r²SCAN+rVV10 shifted to the HSE06 gap predicts that C26H34Br2N2 (P-1) has a direct-transition absorption onset at α = 1 × 10⁴ cm⁻¹ of 4.84 eV, a calculated blueshift of the absorption onset from the bandgap of 0.10 eV, a direct-transition absorption onset at α = 10 × 10⁴ cm⁻¹ of 5.45 eV, an α_direct at λ = 589 nm of 0.00 per μm and a photovoltaic efficiency limit of a 0.5 μm film from direct optical transitions of 0.0 %. r²SCAN gives Sc₃IrB₇ (Cmcm, #63) a Sc 3d partial density of states at the Fermi level per eV per Sc atom of 0.48, an Ir 5d partial density of states at the Fermi level per eV per Ir atom of 0.36 and a B 2p partial density of states at the Fermi level per eV per B atom of 0.075.